Al2V2O7 (space group C2/c), (001) surface, 9.7 Å film
functional: LDA+U
remark: doubtful: it includes the strain energy of another functional's geometry
surface energy: 1.2 J/m²

(110) WPd5Cu4 surface (space group #123), 3.9 Å film
functional: optB88-vdW
remark: doubtful: it includes the strain energy of another functional's geometry
surface energy: 1.8 J/m²

eta-Fe5Si3
functional: PBEsol
mean density of states in a window of roughly ±0.4 eV centred on E_F: 0.925 states/eV per atom
degree of spin polarisation around E_F: -31.90 %
largest single-site spin moment (m_max): 1.680 μ_B
lab value: ordered moment 1.05 μB (Mn5Si3 type, for Fe, one of two inequivalent Fe sites)

Pd20Te7 (space group R-3), Cl substituting for Te (12-fold site), 1 in 14
functional: r2SCAN
substitution energy E_sub: 1.5 eV

Co5Pt2Pd (space group I4/mmm), Fe substituting for Co (next to 6 Co, 2 Pd and 4 Pt), 1 in 20
functional: r2SCAN
avg. dopant–NN distance (12 neighbors): 2.637 angstrom

(010) Li5NBr2 surface (space group #71), 6.0 Å film
functional: HISS
computed band gap E_g: 3.3 eV

Y4Zr3O12 (space group #2), substitutional vanadium impurity at the Zr site (site 2 of 2), 1 in 6
functional: PBEsol
remark: doubtful
computed largest gap near E_F: 2.197 eV

ordered Ta0.5Nb0.5FeB (space group #38), substitutional Ru impurity at the Fe site (Ru(Fe)) (next to 1 B, 4 Fe, 1 Nb and 4 Ta), 1 in 10
functional: HSE06
mean density of states in a window of roughly ±0.4 eV centred on E_F: 0.249 states/eV per atom
degree of spin polarisation around E_F: -6.99 %
net spin magnetisation per cell: 22.17 μ_B
largest single-site spin moment (m_max): 3.108 μ_B

(100) VFePt2 surface (space group #59), 4.3 Å film
functional: r2SCAN
remark: doubtful
mean density of states in a window of roughly ±0.2 eV centred on E_F: 0.817 states/eV per atom
degree of spin polarisation around E_F: -52.11 %
largest single-site spin moment (m_max): 3.171 μ_B

FeZnSn2O6 (space group #146), neutral Fe monovacancy (V(Fe)), 40-atom cell
functional: r2SCAN
mean density of states in a window of roughly ±0.4 eV centred on E_F: 0.130 states/eV per atom
degree of spin polarisation around E_F: -98.38 %
net spin magnetisation per cell: 14 μ_B
largest single-site spin moment (m_max): 3.875 μ_B

Ta7V6 (space group #166)
functional: r2SCAN
mean density of states in a window of roughly ±0.4 eV centred on E_F: 0.966 states/eV per atom

Nb4IrPd3Si4 (space group #6), substitutional Ge impurity at the Si site (Ge(Si)) (site 4 of 4), 1 in 8
functional: rMS-RPBEl
mean density of states in a window of roughly ±0.4 eV centred on E_F: 0.518 states/eV per atom

Pt4NiCuAl9 (space group #8), neutral Pt monovacancy (V(Pt)) (site 1 of 4), 45-atom cell
functional: HSE06
mean density of states in a window of roughly ±0.4 eV centred on E_F: 0.349 states/eV per atom

zirconium(IV) fluoride (ZrF4), neutral F monovacancy (V(F)) in a sheet, 40-atom cell
functional: optB88-vdW
net spin magnetisation per cell: 1 μ_B
largest single-site spin moment (m_max): 0.157 μ_B

PbSi2Ge2O9 (space group #40)
functional: HSE06
computed band gap E_g: 4.7 eV

(100) Cu5Zn2Al surface (space group #139), 9.3 Å film
functional: LDA
remark: doubtful: it includes the strain energy of another functional's geometry
surface energy: 1.8 J/m²

La2NiTiO6 (space group #148), neutral O monovacancy (V(O)), 30-atom cell
functional: r2SCAN
remark: not the ground state
largest atomic shift in the host crystal: 0.303 angstrom

(010) LiC2HO2 surface (space group #2), 14.1 Å film
functional: N12
electron affinity: 3.1 eV

PtPdAg14 (space group #38), neutral Ag monovacancy (V(Ag)) (site 4 of 7), 32-atom cell
functional: r2SCAN
mean density of states in a window of roughly ±0.4 eV centred on E_F: 0.294 states/eV per atom

KAg2VO4 (space group I-42m), (100) surface, 14.5 Å film
functional: HSE06
surface energy: 0.3 J/m²

Heusler MnFe2Si, Y at the Mn position, 1 in 8
functional: r2SCAN
mean density of states in a window of roughly ±0.4 eV centred on E_F: 1.009 states/eV per atom
degree of spin polarisation around E_F: -14.17 %
net spin magnetisation per cell: 40.53 μ_B
largest single-site spin moment (m_max): 2.721 μ_B

(010) La2IrPd surface (space group #11), 4.4 Å film
functional: r2SCAN
work function Φ: 2.3 eV

(110) NbIr5Ga4 surface (space group #123), 6.2 Å film
functional: r2SCAN
computed band gap E_g: 0.0 eV

W3CoNiAl3 (space group #190)
functional: SevenNet-0 (machine-learned potential)
bulk elastic modulus: 176 GPa

Mg4Zn4S7Se (space group Pm), neutral S vacancy (site 6 of 7), 32-atom cell, from the pure elements
functional: r2SCAN+D3(BJ)
remark: doubtful: it includes the strain energy of another functional's geometry
defect formation energy: 4.7 eV

Fe4RuSi7 (space group I4/mmm), close pair
functional: SCAN
remark: doubtful: it includes the strain energy of another functional's geometry
energy of the pair relative to the two isolated defects: 0.104 eV

TiTaNbMo6 (space group #42), substitutional Zr impurity at the Nb site (Zr(Nb)), 1 in 4
functional: HSE06
mean density of states in a window of roughly ±0.4 eV centred on E_F: 0.597 states/eV per atom

(001) CoAsTe surface (space group #198), 14.8 Å film
functional: r2SCAN
ionization potential (IP): 5.0 eV

VNi2Si3 (space group #115), substitutional Bi impurity at the Si site (Bi(Si)) (site 1 of 3), 8.33% Bi
functional: HSE06
remark: doubtful
net spin magnetisation per cell: 7.379 μ_B
largest single-site spin moment (m_max): 1.687 μ_B

(100) V7Mo2 surface (space group #12), 13.5 Å film
functional: r2SCAN
surface energy: 3.1 J/m²

FeCo4Ge (space group C2/m), (110) surface, 12.6 Å film
functional: PBEsol
average nearest-neighbour interatomic distance: 2.397 angstrom
extent of the slab's atomic coordinates along the surface normal: 11.23 angstrom
shortest interatomic distance: 2.356 angstrom

In4SnO8 (space group #12), neutral In monovacancy (V(In)) (4-fold site), 26-atom cell
functional: revPBE0
remark: doubtful
computed largest gap near E_F: 2.717 eV